First-principles data

## InGaZnO4 (space group P2/m), N on O's site, Ga and Zn ordered in rows, charge -1, Cs symmetry
r2SCAN meta-GGA results
mean distance from N to 2 Ga neighbours (for the defect's N): 1.874 Å
net spin moment: 0 μB

## beta-gallium(III) oxide (space group C2/m), Ga–N defect pair (Ga(i)–N(O)), charge state +2, 3-fold coordinated O site and 4-fold coordinated Ga site, C1 symmetry but close to Cs
r2SCAN meta-GGA results
mean distance from N to 2 Ga neighbours (for the defect's N): 1.831 Å
net spin moment: 0 μB